First-principles data

Compound & Space group & Theory & Result \\
\hline
trigonal Al$_2$La$_6$SiSe$_{14}$ & P3 & HSE & calculated E$_g$ (direct) 2.67 eV; bandgap calculated with spin–orbit coupling (SOC) 2.28 eV; calculated direct gap E$_g$,dir with spin-orbit coupling included 2.58 eV \\
triclinic MnAg$_2$BaBr$_8$ & P$\bar{1}$ & r2SCAN+U+rVV10 & conduction-band effective mass 1.90 m₀ \\